DFT results

monoclinic HfO2 (P21/c), Sc on Hf's site next to Sc on Hf's site, charge -1, spin 1/2, about C1 symmetry, nucleus: O with 2 Hf at 2.01 to 2.03 Å and 1 Sc at 2.15 Å, 2.77 Å from the atom with the most spin by r2SCAN on HSE06 geometries (remark: this charge is never the stable one) => quadrupole coupling eQVzz/h of ¹⁷O 0.86 MHz, net spin on the atom (in its Voronoi cell) 0.033 electrons
alpha-alumina, H–Hf defect pair (H$_{\mathrm{i}}$–Hf$_{\mathrm{Al}}$), charge +1, spin 1/2, about C1 symmetry, nucleus: O with 1 H at 1.78 Å and 4 Al at 1.89 to 2.01 Å, 1.78 Å from the atom with the most spin by r2SCAN on HSE06 geometries (remark: this charge is never the stable one) => quadrupole coupling eQVzz/h of ¹⁷O 1.52 MHz, net spin on the atom (in its Voronoi cell) 0.113 electrons